First-principles data

According to ωB97M-V//r²SCAN+rVV10, the reaction Al(acnac)2* + Hacnac(g) → Al(acnac)3* + H* (on O) (acnac = 4-iminopent-2-en-2-olate) at a top Al atom (originally bonded to 3 O) on bare α-Al2O3(0001) (1.37 nm² cell) (remark: not checked against measurements; a state may be metastable; crowded by its periodic images) has a reaction energy of the ligand uptake step of -1.77 eV.
According to rev-vdW-DF2, the reaction Mo(EtCp)* → Mo* + (EtCp)* on Mo(110) (remark: this method puts whole depositions too far uphill) has a reaction energy with each species adsorbed separately of -0.02 eV.
At the LAK on r²SCAN geometries level, the metal with the most spin at an O vacancy (charge +1) in amorphous In-Ga-Zn oxide (In:Ga:Zn = 1:1:4) (remark: not checked against measurements; a learned potential made the glass; the isotropic part lacks core polarization; such forms are almost never the stable ones; most sites may ionize in a larger cell) shows an isotropic ⁶⁷Zn hyperfine coupling (mean over 9 sites where that is Zn) of 296 MHz, an isotropic ⁶⁷Zn hyperfine coupling (lowest of 9 sites where that is Zn) of 219 MHz, an isotropic ⁶⁷Zn hyperfine coupling (highest of 9 sites where that is Zn) of 441 MHz and a scatter (1σ) of the isotropic ⁶⁷Zn hyperfine coupling (over 9 sites where that is Zn) of 80 MHz.
At the rev-vdW-DF2 level, the reaction H2* → 2 H* on Ru(0001) precovered with 2.5 acac per nm² (1.59 nm² cell, acac: acetylacetonate) (remark: this method missed its lab check on clean surfaces' barriers) shows an Ea from the adsorbed reactant of 0.01 eV, a reverse activation energy relative to the separately adsorbed products of 0.78 eV and a TS energy vs. gas-phase reactant of -0.47 eV.
According to r²SCAN+rVV10, the reaction HI(g) → I(surface) + 1/2 H2(g) on bare Ag(111) following iodine adsorption, 6.9 × 10¹⁴ cm⁻² I added (surface unit cell of 0.86 nm²) (remark: this method missed its lab check; a rebuilt layer, which a real surface needn't reach) has a mean ΔE_rxn from zero up to this coverage of -1.36 eV.
At the RPBE + harmonic transition-state theory on rescaled rev-vdW-DF2 geometries and vibrations level, outward migration of oxygen at the Si-terminated (112) face of tetragonal WSi2 (O coverage 9.7 atoms/nm² (8 per cell), most weakly bound atom moving from its most stable subsurface site (depth ≤ 2.15 Å) to its most stable surface site, the rest staying adsorbed) (remark: not checked against measurements; the layer reconstructs the surface, and other reconstructions may be lower; metastable, as a structure with another adatom moved lies lower) shows a log₁₀(k/s⁻¹) at 200 °C of 11.3, a log₁₀(k/s⁻¹) at 300 °C of 11.6 and a log₁₀(k/s⁻¹) at 400 °C of 11.9.
According to PBE0-D3(BJ), the gas-phase reaction Sr(Me-amd)2 + H2O → Sr(OH)(Me-amd) + HMe-amd (Me-amd: N,N'-dimethylacetamidinato) has a magnitude of the imaginary vibrational frequency at the first-order saddle point of 539 cm⁻¹, an O···H separation in the TS structure for the bond undergoing scission of 1.167 angstrom, a Sr···N separation in the TS structure for the bond undergoing scission of 2.904 angstrom, a length of the incipient N-H bond at the first-order saddle point of 1.324 angstrom and a length of the incipient Sr-O bond at the first-order saddle point of 2.388 angstrom.
At the ωB97M-V//ωB97X-D3(BJ) level, gaseous MnMe2⁻ (anion of: dimethylmanganese) shows a GS spin multiplicity of 5.
According to LAK ΔSCF on r²SCAN geometries, a Ga atom (neighbours O at 1.82, 1.84, 1.86 and 1.89 Å; nearest metal Zn at 2.87 Å; 2.94 Å from the defect) at interstitial H (charge +1; as a hydroxyl; nearest metals Ga at 2.4 Å, Ga at 2.7 Å, In at 2.7 Å, Zn at 2.8 Å and Ga at 2.9 Å) in a-InGaZnO (In:Ga:Zn = 2:3:1) (remark: not checked against measurements; a learned potential made the glass; without the cell's charged background, about 0.2 eV higher per unit of positive charge) has a ΔEB(Ga 2p) with respect to the pristine-film Ga average of -0.09 eV.
At the RPBE//r²SCAN+rVV10 level, the etch step (*Ge)(*GeF)(*Si)SiF → the surface without it + SiF2(g) (SiF2 leaving, with its neighbour's F) on Si0.5Ge0.5(100)-(2×1) slab with every dimer atom bonded to a single F (one Si at the site coordinated before the step to F at 1.59 Å, Si at 2.36 Å and Ge at 2.39 and 2.47 Å, 1.22 nm² simulation cell) (remark: r2SCAN+rVV10 missed its lab check on barriers; for the first to leave a perfect terrace; one random arrangement of the alloy; the products lie above the transition state; the saddle covers only part of the step; the saddle may be that of another motion) shows a barrier height above an intermediate of 2.36 eV.
According to r²SCAN+rVV10//PBE0-D3(BJ), the gas-phase reaction NbCl3 → NbCl2 + Cl (remark: not checked against measurements) has an enthalpy change for the reaction at 298 K of 428.9 kJ mol⁻¹.
According to r²SCAN on r²SCAN+rVV10 geometries, a C atom (in C14H17Ru; bonded to 2 H and C, and to Ir of the surface) of the adsorbed product of the step Ru(EtCp)2 → C14H17Ru* + H* (Ru(EtCp)2 dissociates at a C-H bond of an ethyl's CH3) on Ir(111) with a quarter monolayer of O adsorbed at fcc hollows in a (2×2) pattern (0.98 nm⁻² coverage) (remark: the product may have lower forms) has an initial-state Bader charge of C (no core hole) of -0.17 e, a QTAIM charge of C in the presence of the core hole, including the hole's charge of -1.05 e and an adsorbate Bader electron gain in the core-hole state (overstates charge transfer) of 0.77.
At the r2SCAN level, Al on Nb's site in amorphous Ni60Nb40 (mean over sites) (remark: a learned potential made the glass) shows a Bader charge of Al of 1.06 e, a Bader volume of Al of 10.4 Å³, an on-site magnetic moment of Al of 0.0 μ_B and a first-neighbour distance of the Al atom of 2.53 angstrom.
At the HSE06-D3(BJ)//r²SCAN+rVV10 level, HfCl4 adsorbed on a full inhibitor layer of acetic acid (bound by AcOH + NH2* → C2H3O2* + NH3; 4.3 per nm²) on amorphous Si3N4 with 4.3×10¹⁴ cm⁻² NH2 and 4.3×10¹⁴ cm⁻² NH (1.16 nm² surface unit cell) (remark: not checked against measurements; one patch of a glass that a learned potential made; the slab has a lower form) shows an adsorption energy of the intact molecule, negative when bound of -1.82 eV.
According to r2SCAN, Si-terminated MnP-type RhSi(100) with a flat, clean surface (cut with its top layer 1.01 Å above the next (Rh) layer, primitive surface cell) has a relaxation of the surface layer spacing d12 (positive if it expands) of -13.8 %.
According to r²SCAN+rVV10, O-covered RuAl(110) at a coverage of 4.0 O atoms/nm², starting from the clean surface (surface unit cell of 1.00 nm²) (remark: r2SCAN+rVV10's magnetism here may be an artefact; this coverage is unstable against its neighbours, or a lower structure was missed) has a number of broken back bonds per cell of 0.0.
According to PBE0-D3(BJ)//ωB97X-D3(BJ), the gas-phase dissociative ionization e⁻ + CF3C≡CH → CF3 + C2H⁺ + 2 e⁻ (parent molecule: 3,3,3-trifluoropropyne) has a 0 K thermochemical threshold energy of 16.71 eV.
At the PBEsol ΔSCF on r²SCAN geometries level, an oxygen–tin divacancy in rutile SnO2 (P4_2/mnm, no. 136) (charge -2, atom: Sn with 6 O at 1.94 to 2.16 Å, 3.0 Å from the defect) (remark: such values missed their lab check, which had only other elements) shows a Sn 3d BE shift vs. pristine crystal of -1.38 eV.
According to r²SCAN on r²SCAN+rVV10 geometries, an N atom (in C8H14HfNO; bonded to 2 C and Hf) of the adsorbed product of the step O-Hf(C5H5)(NMe2)2* + MeOH → O-Hf(C5H5)(NMe2)(OMe)* + HNMe2 (earlier: HfCp(NMe2)3 binds at O-H and loses NMe2 as HNMe2) on low-cristobalite SiO2 (101) facet terminated by single silanols at 4.9/nm² (0.61 nm⁻² coverage) (remark: the product may have lower forms) has an initial-state Bader charge of N (no core hole) of -1.29 e, a QTAIM charge of N in the presence of the core hole, including the hole's charge of -1.20 e and an adsorbate Bader electron gain in the core-hole state (overstates charge transfer) of 0.10.
At the PBEsol level, GaN (wurtzite), Zn content 8.33% and Ti content 8.33% of cation sites ((0001) film, εxx = εyy = +2%, single SQS cell (Ga40Zn4Ti4N48)) (remark: not checked against measurements) shows a lattice parameter a of 3.263 angstrom and a cell length c of 5.120 angstrom.
According to r²SCAN + harmonic transition-state theory, a Si dangling bond (backed by two Si and one Ge, a centre of the Pb family) near the interface of SiO2 on Si0.5Ge0.5(001) strained to the silicon lattice (0.9 Å into the Si0.5Ge0.5 from interface 1, total charge +1, reaction: Si-H + H on an anion → bare Si + H2) (remark: one path at one site in one model; the reactants have a lower arrangement; a lower spin state wasn't relaxed; only H's modes are counted; no tunnelling; the same calculation in HSE06 missed its lab check) has a deuterium kinetic isotope effect (kH/kD) on the forward rate constant at 125 °C of 3.3 and a deuterium kinetic isotope effect (kH/kD) on the forward rate constant at 400 °C of 2.2.
At the PBEsol level, MgNi3B2 (P6422) (r2SCAN structure) shows an areal ballistic conductance for transport normal to the (0001) plane of 0.232 ×10¹⁵ S/m², an areal ballistic conductance for transport normal to the (10-10) plane of 0.154 ×10¹⁵ S/m², an areal ballistic conductance for transport normal to the (11-20) plane of 0.157 ×10¹⁵ S/m² and an areal ballistic conductance for transport normal to the (10-11) plane of 0.182 ×10¹⁵ S/m².
At the RPBE//rev-vdW-DF2 level, adsorbed SiOC(CH3)(CHC(CH3)(O)) on Cu(111) (remark: the same calculation in rev-vdW-DF2 missed its lab check; some starts fell apart, so it may be short-lived) shows a formation energy (gas-phase reference states: CH4, H2O, SiH4, H2) of 6.80 eV.
According to ωB97X-V, the gas-phase reaction MoOF4 + Si(NH2)4 → Mo(NHSi(NH2)3)(OH)F4 (second reactant: a molecular model of an amino group; surface modeled: silicon nitride) (remark: a species has a lower, rearranged form) has a Hirshfeld charge on Mo in the product of 1.03 e.